Calculated properties

[HSE06] Hf4SnSe6Te4 in P3m1 (remark: doubtful: it includes the strain energy of another functional's geometry): formation energy = -1.10 eV/atom
[LDA] CsScO2 in R-3m (remark: doubtful: it includes the strain energy of another functional's geometry): formation energy = -2.97 eV/atom
[RPA@PBEsol] V2NbIr3 in P4/mmm (remark: doubtful: it includes the strain energy of another functional's geometry): formation energy = -0.55 eV/atom
[HSE06] Zr5C4O in Immm: formation energy = -1.42 eV/atom
[rev-vdW-DF2] IrTeBr in C2/m: formation energy = -0.31 eV/atom
[r²SCAN+SOC] LaCdIn5 in P4/mmm: formation energy = -0.32 eV/atom
[HSE06] Sr2InBi5 in I4/mmm: formation energy = -0.46 eV/atom
[r2SCAN] C2N4O4Te3 in C2/c (remark: doubtful: it includes the strain energy of another functional's geometry): formation energy = 0.41 eV/atom
[vdW-DF-cx] Pd4Cd3Al in I4/mmm: formation energy = -0.51 eV/atom
[r2SCAN] PdSi in F-43m: formation energy = 0.00 eV/atom; vs experiment: PdSi (Pnma): formation enthalpy -57.7 kJ/mol (298 K)
[PBEsol+D3(BJ)] CaNa2Se2 in P-3m1 (remark: doubtful: it includes the strain energy of another functional's geometry): formation energy = -1.51 eV/atom
[rVV10] IrGeTe4 in P2/m: formation energy = -0.13 eV/atom
[rVV10] C4Br2F6Te in C2/c: formation energy = -0.84 eV/atom
[MACE-MPA-0 (machine-learned potential)] CaLaZn in I4mm: formation energy = -0.18 eV/atom
[OFR2] Cr8Ru in I4/mmm (remark: doubtful: it includes the strain energy of another functional's geometry): formation energy = 0.08 eV/atom
[RPA@r²SCAN] SbSeBr in P63mc: formation energy = -0.46 eV/atom
[PBEsol] CaMgCu2Al2 in P-3m1: formation energy = -0.20 eV/atom
[BEEF-vdW] D1a WNi4 (remark: doubtful: it includes the strain energy of another functional's geometry): formation energy = -0.06 eV/atom
[rev-vdW-DF2] ZrSn2S6 in P-31m, P-31m order with 33% unlike pairs: formation energy = -0.88 eV/atom
[rev-vdW-DF2] ordered Hf0.5Zr0.5S3 in Pm: formation energy = -1.40 eV/atom
[vdW-DF3-opt2] As4Te2S in R-3m: formation energy = -0.05 eV/atom
[r²SCAN+D4] ordered Mg0.5Cd0.5B2 in Cm (remark: doubtful: it includes the strain energy of another functional's geometry): formation energy = 0.15 eV/atom
[PBEsol] PbCd2ZnSe4 in Pm: formation energy = -0.49 eV/atom
[MS2] ordered Y2Ga0.5Al0.5N3 in C2/m (remark: doubtful: it includes the strain energy of another functional's geometry): formation energy = -1.29 eV/atom